First-principles data

amorphous InGaZnO4 with a low mass density of 5.53 g cm⁻³, Zn atom (neighbours O at 1.94 and 2.02 Å; H at 1.58 Å; nearest metal Ga at 2.72 Å; 1.58 Å from the defect) at an O vacancy with one H 2.3 Å away (charge 0; as H on metal; the missing O was bonded to 1 Ga and 2 Zn; the metals nearest to the vacant site are Ga at 1.6 Å, Zn at 2.0 Å, Zn at 2.7 Å, Ga at 3.0 Å and Ga at 3.7 Å)
functional: HSE06 on r²SCAN geometries
remark: not checked against measurements; a learned potential made the glass; the structure isn't a minimum in HSE06; it may ionize in a larger cell; the isotropic part lacks core polarization; this form is never the stable one in HSE06
isotropic HFCC of ⁶⁷Zn: -11.8 MHz
smallest-magnitude principal component of the zinc-67 hyperfine interaction: 6.4 MHz
principal value of A(⁶⁷Zn) with the second-largest magnitude: -18.1 MHz
largest-magnitude principal value of the ⁶⁷Zn hyperfine tensor: -23.6 MHz